{"formula": "hcp Y", "sg": "P63/mmc", "xc": "GGA-PBEsol", "ρλ product along [001] [10⁻¹⁶ Ω m²]": 6.149}
{"formula": "calcium cadmium phosphide (CaCd2P2)", "sg": "P-3m1, #164", "case": "(11-20) surface, slab thickness = 6.5 Å", "xc": "GGA-PBE", "γ_surf [J m⁻²]": 0.75}
{"formula": "lanthanum aluminum hydride (LaAlH6)", "sg": "R-3m, #166", "case": "(11-20) surface, slab thickness = 6.4 Å", "xc": "GGA-PBEsol", "ionization potential (IP) [eV]": 5.30}
{"formula": "GaAlSb2", "sg": "P3m1", "case": "(11-20) surface, 8.8 Å film", "xc": "SevenNet-l3i5 (machine-learned potential)", "γ_surf [J m⁻²]": 0.42}
{"formula": "Ti3S5Se", "case": "neutral vacancy on the S sublattice (site 2 of 5) in a sheet, calculated in a cell of 27 atoms", "xc": "GFN1-xTB (tight binding)", "electronic density of states near the Fermi level (within about 0.4 eV) [states/eV per atom]": 0.604}
{"formula": "Al2In2PAs2Sb", "sg": "Pmm2", "xc": "GGA-PBE", "polycrystalline P-wave velocity [km s⁻¹]": 4.638, "speed of sound (shear waves, polycrystal) [km s⁻¹]": 2.613, "elastic-constant Debye temperature T_D [K]": 288.1}
{"formula": "Al6P2SbAs3", "sg": "Cm, #8", "xc": "GGA-PBEsol", "remark": "doubtful: it includes the strain energy of another functional's geometry", "E_f [eV per atom]": -0.40}
{"formula": "Th-Al-Zn compound Th4Al7Zn", "sg": "C2221, #20", "case": "intermediate pair", "xc": "r2SCAN+SOC", "remark": "doubtful: it includes the strain energy of another functional's geometry", "energy change ΔE on forming the pair from isolated defects [eV]": 0.008}
{"formula": "titanium iron nickel oxide (TiFe2Ni3O8)", "sg": "C2/m, #12", "xc": "GGA-PBEsol", "remark": "doubtful", "volume [Å^3/atom]": 9.5}
{"formula": "ZrN", "case": "(10-10) film, about 11 Å thick", "xc": "GGA-PBEsol", "electronic density of states near the Fermi level (within about 0.2 eV) [states/eV per atom]": 0.412}
{"formula": "InGaSe2", "sg": "Pm", "xc": "DFT-LDA", "remark": "doubtful: the gap is so narrow that the bands may be inverted", "m_e* [m0]": 0.06}
{"formula": "SnGe3I8", "sg": "R-3m, #166", "case": "2D form, 3-layer stack", "xc": "rVV10", "cleavage energy E_cl [J m⁻²]": 0.28}